When an individual copper adatom on a two-monolayer pseudomorphic gold film on Ru(0001) is calculated with r²SCAN+rVV10 (remark: the added element's arrangement is assumed), the nearest Au neighbor distance at the minimum-energy binding site is 2.50 Å, the vertical adatom height in the most favourable adsorption site, referenced to the clean surface's outermost atom is 1.83 Å, the Bader charge at the lowest-energy site is 0.36 e and the absolute Hirshfeld spin moment of the adatom at its most stable site is 0.00 μ_B.
When an individual W atom on the (111) surface of Au is calculated with r²SCAN+rVV10 (remark: the adatom is metastable, as it's lower once it enters or rearranges the surface), the nearest Au neighbor distance at the minimum-energy binding site is 2.61 Å, the vertical adatom height in the most favourable adsorption site, referenced to the clean surface's outermost atom is 1.86 Å, the Bader charge at the lowest-energy site is 0.70 e and the absolute Hirshfeld spin moment of the adatom at its most stable site is 3.53 μ_B.